{"compound": "ordered Mg₀.₅Cd₀.₅S", "space_group": "#115", "method": "r²SCAN", "maximum squared thickness-shear coupling factor [%]": 4.7, "max. e31,f (clamped film) [C/m²]": 0.33, "maximum energy harvesting figure of merit [GPa]": 1.6}
{"compound": "Na5Y4Si4O16F", "space_group": "I-4", "method": "r²SCAN", "maximum squared thickness-shear coupling factor [%]": 0.6, "max. e31,f (clamped film) [C/m²]": 0.32, "maximum energy harvesting figure of merit [GPa]": 0.83}
{"compound": "huntite-type ErAl₃B₄O₁₂", "method": "r²SCAN", "maximum squared thickness-shear coupling factor [%]": 10.1, "max. e31,f (clamped film) [C/m²]": 1.49, "maximum energy harvesting figure of merit [GPa]": 25.5}
{"compound": "CdZnS2", "space_group": "I-42d", "method": "r²SCAN", "maximum squared thickness-shear coupling factor [%]": 2.0, "max. e31,f (clamped film) [C/m²]": 0.25, "maximum energy harvesting figure of merit [GPa]": 0.79}
{"compound": "Al10Si2O19", "space_group": "Pm", "method": "r²SCAN", "maximum squared thickness-shear coupling factor [%]": 3.7, "max. e31,f (clamped film) [C/m²]": 0.47, "maximum energy harvesting figure of merit [GPa]": 3.7}
{"compound": "15R-SiC", "method": "r²SCAN", "maximum squared thickness-shear coupling factor [%]": 0.0, "max. e31,f (clamped film) [C/m²]": 0.03, "maximum energy harvesting figure of merit [GPa]": 0}
{"compound": "CuSiAsS", "space_group": "#160", "method": "r²SCAN", "maximum squared thickness-shear coupling factor [%]": 0.3, "max. e31,f (clamped film) [C/m²]": 0.14, "maximum energy harvesting figure of merit [GPa]": 0.2}
{"compound": "LiZnPS4", "space_group": "I-4", "method": "r²SCAN", "maximum squared thickness-shear coupling factor [%]": 1.2, "max. e31,f (clamped film) [C/m²]": 0.22, "maximum energy harvesting figure of merit [GPa]": 0.75}
{"compound": "Ag₂Y₂Se₃S", "space_group": "#8", "method": "r²SCAN", "maximum squared thickness-shear coupling factor [%]": 0.8, "max. e31,f (clamped film) [C/m²]": 0.40, "maximum energy harvesting figure of merit [GPa]": 1.1}
{"compound": "BiVO4", "space_group": "C2", "method": "r²SCAN", "maximum squared thickness-shear coupling factor [%]": 34.1, "max. e31,f (clamped film) [C/m²]": 1.76, "maximum energy harvesting figure of merit [GPa]": 32.2}
{"compound": "V₅K₃O₁₄", "space_group": "#157", "method": "r²SCAN", "maximum squared thickness-shear coupling factor [%]": 11.0, "max. e31,f (clamped film) [C/m²]": 0.37, "maximum energy harvesting figure of merit [GPa]": 1.5}
{"compound": "InScSeS", "space_group": "#160", "method": "r²SCAN", "maximum squared thickness-shear coupling factor [%]": 14.3, "max. e31,f (clamped film) [C/m²]": 0.95, "maximum energy harvesting figure of merit [GPa]": 1.3}
{"compound": "Ba₄Sb₂O", "space_group": "#107", "method": "r2SCAN+rVV10 and r2SCAN", "maximum squared thickness-shear coupling factor [%]": 2.6, "max. e31,f (clamped film) [C/m²]": 0.37, "maximum energy harvesting figure of merit [GPa]": 0.8}
{"compound": "RhSi₂O₁₃P₃", "space_group": "#150", "method": "r²SCAN", "maximum squared thickness-shear coupling factor [%]": 0.0, "max. e31,f (clamped film) [C/m²]": 0.04, "maximum energy harvesting figure of merit [GPa]": 0.04}
{"compound": "LiGa(SeO3)2", "space_group": "I-42d", "method": "r²SCAN", "maximum squared thickness-shear coupling factor [%]": 3.2, "max. e31,f (clamped film) [C/m²]": 0.25, "maximum energy harvesting figure of merit [GPa]": 1.0}
{"compound": "Nb2P4O15", "space_group": "P21", "method": "r²SCAN", "maximum squared thickness-shear coupling factor [%]": 0.1, "max. e31,f (clamped film) [C/m²]": 0.07, "maximum energy harvesting figure of merit [GPa]": 0.09}
{"compound": "W₂CoCl₁₀", "space_group": "#9", "method": "r2SCAN+U+rVV10 and HSE06", "maximum squared thickness-shear coupling factor [%]": 0.0, "max. e31,f (clamped film) [C/m²]": 0.01, "maximum energy harvesting figure of merit [GPa]": 0}
{"compound": "β-Li₃PO₄", "method": "r²SCAN", "maximum squared thickness-shear coupling factor [%]": 6.7, "max. e31,f (clamped film) [C/m²]": 0.52, "maximum energy harvesting figure of merit [GPa]": 5.1}
{"compound": "AlMgLa₃SrO₈", "space_group": "#38", "method": "r²SCAN", "maximum squared thickness-shear coupling factor [%]": 0.7, "max. e31,f (clamped film) [C/m²]": 0.57, "maximum energy harvesting figure of merit [GPa]": 1.3}
{"compound": "SnInAgTe₄", "space_group": "#82", "method": "r2SCAN+rVV10 and r2SCAN", "maximum squared thickness-shear coupling factor [%]": 1.4, "max. e31,f (clamped film) [C/m²]": 0.19, "maximum energy harvesting figure of merit [GPa]": 0.3}
{"compound": "Ga₈O₁₈B₄", "space_group": "#8", "method": "r²SCAN", "maximum squared thickness-shear coupling factor [%]": 1.0, "max. e31,f (clamped film) [C/m²]": 0.28, "maximum energy harvesting figure of merit [GPa]": 1.1}
{"compound": "SnZn₂SiP₄", "space_group": "#82", "method": "r²SCAN", "maximum squared thickness-shear coupling factor [%]": 0.0, "max. e31,f (clamped film) [C/m²]": 0.04, "maximum energy harvesting figure of merit [GPa]": 0}
{"compound": "Dy3CuGeS7", "space_group": "P63", "method": "r²SCAN", "maximum squared thickness-shear coupling factor [%]": 28.1, "max. e31,f (clamped film) [C/m²]": 1.90, "maximum energy harvesting figure of merit [GPa]": 17.9}
{"compound": "GaInCa₂O₅", "space_group": "#36", "method": "r²SCAN", "maximum squared thickness-shear coupling factor [%]": 3.2, "max. e31,f (clamped film) [C/m²]": 0.49, "maximum energy harvesting figure of merit [GPa]": 2.3}
{"compound": "RhIn₇GeO₈", "space_group": "#216", "method": "r²SCAN", "maximum squared thickness-shear coupling factor [%]": 3.8, "max. e31,f (clamped film) [C/m²]": 0.70, "maximum energy harvesting figure of merit [GPa]": 3.3}
{"compound": "CdMoTeO6", "space_group": "P-421m", "method": "r2SCAN+rVV10 and r2SCAN", "maximum squared thickness-shear coupling factor [%]": 8.7, "max. e31,f (clamped film) [C/m²]": 0.86, "maximum energy harvesting figure of merit [GPa]": 3.5}
{"compound": "FeNi₂GeO₆", "space_group": "#1", "method": "r2SCAN+U and HSE06", "maximum squared thickness-shear coupling factor [%]": 10.8, "max. e31,f (clamped film) [C/m²]": 1.30, "maximum energy harvesting figure of merit [GPa]": 13.2}
{"compound": "VNa₃O₃S", "space_group": "#161", "method": "r²SCAN", "maximum squared thickness-shear coupling factor [%]": 0.7, "max. e31,f (clamped film) [C/m²]": 0.11, "maximum energy harvesting figure of merit [GPa]": 0.21}
{"compound": "Y11Nb3O24", "space_group": "P1", "method": "r²SCAN", "maximum squared thickness-shear coupling factor [%]": 6.4, "max. e31,f (clamped film) [C/m²]": 1.19, "maximum energy harvesting figure of merit [GPa]": 6.7}
{"compound": "Be₃ZnKF₉", "space_group": "#188", "method": "r²SCAN", "maximum squared thickness-shear coupling factor [%]": 0.4, "max. e31,f (clamped film) [C/m²]": 0.09, "maximum energy harvesting figure of merit [GPa]": 0.2}
{"compound": "ordered Mg₀.₂₅Zn₀.₇₅O", "space_group": "#31", "method": "r²SCAN", "maximum squared thickness-shear coupling factor [%]": 16.9, "max. e31,f (clamped film) [C/m²]": 1.34, "maximum energy harvesting figure of merit [GPa]": 21.3}
{"compound": "VCu₃Te₂S₂", "space_group": "#35", "method": "r²SCAN", "maximum squared thickness-shear coupling factor [%]": 2.1, "max. e31,f (clamped film) [C/m²]": 0.20, "maximum energy harvesting figure of merit [GPa]": 0.53}